Calculated properties

potassium lithium selenide KLiSe (P4/nmm, no. 129), -0.8% [100] uniaxial strain / GW (G₀W₀@PBE) / calculated smallest direct gap: 4.263 eV
ordered Cd0.5Mg0.5BrI (Pmm2, no. 25) / HSE06@PBE / calculated smallest direct gap: 3.335 eV
ilmenite LiNbO3 / GW (G₀W₀@PBE) / calculated smallest direct gap: 5.743 eV [experiment: LiNbO3 (R3c): smallest direct gap = 4.3 eV (single crystal, 298 K, direct transition)]
cubic perovskite BaO3Ti, +2.4% isotropic strain within the (110) plane / GW (G₀W₀@PBE) / calculated smallest direct gap: 2.852 eV [experiment: unstrained BaO3Ti (Pm-3m): band gap = 3.41 eV (thermal gap from high-temperature equilibrium conductivity (above 600 C), conductivity minimum vs PO2)]
ordered HfSe0.75S1.25, two-dimensional (2D) nanosheet, ε_biax = +2.4% in plane / HSE06@PBE / calculated smallest direct gap: 1.856 eV
β-BeO, -2% isotropic strain within the (001) plane / HSE06@PBE / calculated smallest direct gap: 9.316 eV [experiment: unstrained BeO (P63mc): band gap = 10.4 eV]
lithium zinc antimonide LiZnSb (P63mc, no. 186), uniaxial ε_[010] = +2.4%, ε⊥ = 0 / HSE06@PBE / calculated smallest direct gap: 0.845 eV
zinc-blende ZnS (F-43m) / PBEsol / calculated smallest direct gap: 2.096 eV [experiment: band gap = 3.6 eV (β, 0 K)]